Simulation summary

Task: estimate the PBEsol (partly with r2SCAN force constants) + T-matrix and Boltzmann transport result for a Ni substitutional on Hf in monoclinic hafnium oxide (charge -2, 2 unpaired electrons, no free-carrier scattering, averaged over directions) (remark: the same calculation in r2SCAN missed its lab check on dopants that give free carriers; the defect's scattering is probably a little low; leaves out scattering by the defect's spin or reorientation; the host's anharmonic force constants fit less well than usual).
Answer: threshold defect concentration (lowering the lattice thermal conductivity at 300 K by 10%) 4.4e+19 cm⁻³ and threshold defect concentration (lowering the lattice thermal conductivity at 300 K by 50%) 6.7e+20 cm⁻³